{"formula": "second transition state in the aqueous cleavage of the Si-Br bond of SiH(SiH3)2-Br (a cluster model of silicon after a halogen's etch) by water (helped by HF)", "case": "3 further explicit waters, etchant at 1 mol/L, associative path; at this point: Si-Br breaks and 2 H transfers", "xc": "ωB97M-V/SMD//B3LYP-D4", "Wiberg bond order between the central Si and the leaving Br": 0.22, "IAO partial charge of the central Si [e]": 0.55, "leaving Br atom charge (IAO) [e]": -0.69}